Bi4V2O11 in P-1, interstitial vanadium | DD-RSH-CAM | transition level above valence band (+5/+4): 1.81 eV | transition level below conduction band (+5/+4): 2.23 eV | transition level above valence band (+4/+1): 1.99 eV | transition level below conduction band (+4/+1): 2.06 eV
In4Se3 in Pnnm, N on Se's site, site 4g at 0.35 0.1 0 | r2SCAN+rVV10 with HSE06 band edges | transition level above valence band (+1/-1): 0.47 eV | transition level below conduction band (+1/-1): 0.12 eV
monoclinic zirconium oxide in P2_1/c, zirconium–oxygen divacancy (V_{Zr}–V_{O}) | DFT (r2SCAN) (remark: the host may rearrange around v_O–v_Zr(+1); the host may rearrange around v_O–v_Zr(0)) | transition level above valence band (+1/0): 0.71 eV
CuInGeSe4 in I-4, Sb on Ge's site | r2SCAN+rVV10 with HSE06 band edges | transition level above valence band (+1/0): 0.81 eV | transition level below conduction band (+1/0): 0.93 eV | transition level above valence band (0/-1): 0.90 eV | transition level below conduction band (0/-1): 0.83 eV